Calculated properties

Compound & System & Theory & Remark & Result \\
\hline
gaseous InHFCl & name: chlorofluorohydridoindium & ωB97M-V//ωB97X-D3(BJ) & not checked against measurements & vertical ionization potential 11.68 eV; adiabatic ionisation energy 10.97 eV; vertical electron affinity (VEA) 0.25 eV; adiabatic EA 1.61 eV; vertical detachment energy of the anion 2.67 eV \\
gaseous Al(iBu)Cl2 & name: dichloro(isobutyl)aluminium & CCSD(T)//ωB97X-D3(BJ) & - & vertical ionization potential 10.32 eV; adiabatic ionisation energy 9.35 eV \\
gaseous SbH2(NCO) & name: dihydrido(isocyanato)antimony & PBE0-D3(BJ)//ωB97X-D3(BJ) & not checked against measurements & vertical ionization potential 9.67 eV; adiabatic ionisation energy 9.34 eV; adiabatic EA 0.85 eV; vertical detachment energy of the anion 2.18 eV \\
gaseous Mo(O)Me & name: methyloxomolybdenum & B2GP-PLYP-D3(BJ)//ωB97X-D3(BJ) & not checked against measurements & vertical ionization potential 7.63 eV; adiabatic ionisation energy 7.43 eV \\
gaseous ZnH(iPr) & name: hydrido(isopropyl)zinc & r²SCAN-D4//ωB97X-D3(BJ) & not checked against measurements & vertical ionization potential 8.70 eV; adiabatic ionisation energy 8.10 eV \\
gaseous WO2H & name: hydridodioxotungsten & r²SCAN-D4//ωB97X-D3(BJ) & not checked against measurements & vertical ionization potential 9.54 eV; adiabatic ionisation energy 9.02 eV; vertical electron affinity (VEA) 1.79 eV \\
gaseous CrOF & name: fluorooxochromium & PBE0-D3(BJ)//ωB97X-D3(BJ) & not checked against measurements & vertical ionization potential 9.63 eV; adiabatic ionisation energy 9.43 eV; vertical electron affinity (VEA) 1.34 eV; adiabatic EA 1.58 eV; vertical detachment energy of the anion 1.84 eV \\
gaseous MgHEt & name: ethylhydridomagnesium & PBE0-D3(BJ)//ωB97X-D3(BJ) & not checked against measurements & vertical ionization potential 8.39 eV; adiabatic ionisation energy 7.85 eV \\